Formula & Symmetry & System & Theory & Remark & Result \\
\hline
ZrNb2ReS8 & P3m1 & -0.8% biaxial strain in the (0001) plane & rVV10 & doubtful: the cells may be in different spin or electronic states, so their differences needn't come from the stated change & electronic density of states near the Fermi level (within about 0.4 eV) 0.592 states/eV per atom; degree of spin polarisation around E$_{F}$ -3.21 %; largest local spin magnetic moment μ$_{spin}$ 0.305 μB \\
Sr$_{4}$As & Pm$\bar{3}$m, no. 221 & - & GGA-PBEsol & - & ⟨ρλ⟩ (orientational average) 27.43 10⁻¹⁶ Ω m²; Poisson's ratio from the Hill-averaged bulk and shear moduli 0.267; v$_{L}$ (polycrystal) 3.482 km/s; polycrystalline shear wave velocity 1.962 km/s; Debye temperature Θ$_{D}$ from the average sound velocity 182.2 K \\
K$_{2}$LaYO$_{4}$ & P2/m, no. 10 & +1.12% shear strain between [010] and [001] & GGA-PBEsol & - & lowest optical-branch frequency at the BZ center (negative for an imaginary mode) 86.65 cm⁻¹; average high-frequency dielectric constant 3.704; static refractive index n(0) averaged over directions 1.925 \\
CsRbKIrBr$_{6}$ & F$\bar{4}$3m, no. 216 & - & PET-OMAD-S (machine-learned potential) & - & polycrystalline shear modulus in the Voigt-Reuss-Hill approximation 5.51 GPa; Young's modulus (Voigt–Reuss–Hill average) 15.05 GPa; highest zone-center phonon frequency of the computed cell 233.8 cm⁻¹; Poisson's ratio from the Hill-averaged bulk and shear moduli 0.365 \\